## Li2NbBiO6 (R-3), (11-20) surface, 7.9 Å film
LDA results
remark: doubtful: it includes the strain energy of another functional's geometry
γ<sub>surf</sub>: 1.3 J/m2

## K<sub>4</sub>BePAs (R3m)
PBE results
G<sub>VRH</sub>: 7.93 GPa
Young's modulus (Voigt–Reuss–Hill average): 20.62 GPa
elastic stiffness coefficient c<sub>11</sub>: 31.18 GPa
elastic stiffness coefficient c<sub>12</sub>: 10.67 GPa
elastic stiffness coefficient c<sub>13</sub>: 6.85 GPa

## ordered GaSe<sub>0.75</sub>S<sub>0.25</sub> (P3m1), neutral copper at an interstitial site, 32 atoms/cell
PBE+D3(BJ) results
maximum change in position of a host atom: 0.342 Å

## Ti<sub>2</sub>HfCN<sub>2</sub> (P-3m1), (10-10) surface, film thickness 10.7 Å
SevenNet-l3i5 (machine-learned potential) results
γ<sub>surf</sub>: 2.5 J/m2

## WC-type VN (P-6m2), (11-20) surface, 4.1 Å film
PBE results
avg. NN distance r<sub>NN</sub>: 1.960 Å
film thickness (nucleus to nucleus): 2.601 Å
minimum distance between any two atoms: 1.913 Å

## Mg3PSb (Cmme)
PBE+D3(BJ) results
theoretical electronic band gap: 0.0 eV

## Mo<sub>2</sub>WC<sub>3</sub> (R32)
optB86b-vdW results
average DOS within approximately ±0.4 eV of the Fermi level: 0.202 states/eV per atom
ΔH<sub>mix</sub> relative to WC (P-6m2) and MoC (P-6m2): -0.372 meV/atom

## K2NiF4-type Cs<sub>2</sub>AgF<sub>4</sub> (I4/mmm), (001) surface, film thickness 7.4 Å
PBE results
average DOS within approximately ±0.2 eV of the Fermi level: 0.459 states/eV per atom

## ordered W<sub>0.5</sub>Mo<sub>0.5</sub>Si<sub>2</sub> (C2/m), neutral tungsten-on-molybdenum antisite, 36 atoms/cell
PBEsol results
average DOS within approximately ±0.4 eV of the Fermi level: 0.123 states/eV per atom

## In<sub>2</sub>GaAl<sub>3</sub>N<sub>6</sub> (Cm), neutral gallium-on-indium antisite (site 1 of 2), pure-element reservoirs, 36-atom supercell
PBEsol results
formation enthalpy: -1.4 eV

## ordered PtCuTe<sub>0.5</sub>S<sub>1.5</sub> (I4/mmm)
PBE results
average DOS within approximately ±0.4 eV of the Fermi level: 0.532 states/eV per atom

## CaPb (P4/mmm)
PBEsol results
density: 7.152 g/cm³
avg. NN distance r<sub>NN</sub>: 3.383 Å
Ca–neighbour distance averaged over the 12 closest atoms: 3.446 Å
Pb–neighbour distance averaged over the 12 closest atoms: 3.446 Å